With r2SCAN meta-GGA, we obtain for BaPt5 (space group P6/mmm) a mean interband ε″ (800–2500 nm) of 46.
With r2SCAN meta-GGA, we obtain for Pd4Ag3Bi (space group I4/mmm) a mean interband ε″ (800–2500 nm) of 34.
With r2SCAN meta-GGA, we obtain for Nb2Ni3Ru3 (space group Pmmm) a mean interband ε″ (800–2500 nm) of 51.
Calculations on ordered Mg0.5Zn0.5ZrRh2 (space group R-3m) with r2SCAN meta-GGA yield a mean interband ε″ (800–2500 nm) of 50.
With r2SCAN meta-GGA, we obtain for MgHfPt4Si2 (space group Amm2) a mean interband ε″ (800–2500 nm) of 18.
With r2SCAN meta-GGA, we obtain for Hf6Ga2Al (space group P-62m) a mean interband ε″ (800–2500 nm) of 29.
With r2SCAN meta-GGA, we obtain for CrMn2Ni9 (space group P4/mmm) a mean interband ε″ (800–2500 nm) of 46.
Calculations on Cu3ZnTe4 (space group P-43m) with r2SCAN meta-GGA yield a mean interband ε″ (800–2500 nm) of 25.
With r2SCAN meta-GGA, we obtain for Zr2MnSi2 (space group P4/mbm) a mean interband ε″ (800–2500 nm) of 30.
With r2SCAN meta-GGA, we obtain for ordered SrMg1.5Zn0.5Sn2 (space group P-4m2) a mean interband ε″ (800–2500 nm) of 10.
With r2SCAN meta-GGA, we obtain for HfAsSe (space group Immm) a mean interband ε″ (800–2500 nm) of 12.
With r2SCAN meta-GGA, we obtain for Ti2GeC (space group R-3m) a mean interband ε″ (800–2500 nm) of 26.
Calculations on ScPd14Te (space group P4/mmm) with r2SCAN meta-GGA yield a mean interband ε″ (800–2500 nm) of 56.
With r2SCAN meta-GGA, we obtain for La2CoInSn (space group P4/mmm) a mean interband ε″ (800–2500 nm) of 36.
Calculations on Mg6PtAu (space group R-3m) with r2SCAN meta-GGA yield a mean interband ε″ (800–2500 nm) of 18.
Calculations on Zr2Pd4In3 (space group P-3m1) with r2SCAN meta-GGA yield a mean interband ε″ (800–2500 nm) of 31.